Simulation summary

formula & case & method & remark & result \\
\hline
substitutional tungsten (W_Ga) near the interface in an amorphous HfO$_{2}$-on-InGa$_{3}$Zn$_{2}$O$_{8}$ stack, both layers amorphous & within a-InGa$_{3}$Zn$_{2}$O$_{8}$, 0.9 Å beyond interface 2, first shell of 4 O & HSE06 & one site in one model; this method missed its lab check & isotropic HFCC (183W) of the atom with the largest spin population, charge state 0 -56.9 MHz \\
W on Ga's site with added H near the interface of amorphous Al2O3 on β-Ga2O3(-201) & 7.0 Å on the β-Ga$_{2}$O$_{3}$ side of interface 1 & HSE06 & one site in one model; the passivant doesn't stay bonded at the defect; its depth differs with its charge; this method missed its lab check & isotropic HFCC (183W) of the atom with the largest spin population, charge state +1 -145.4 MHz \\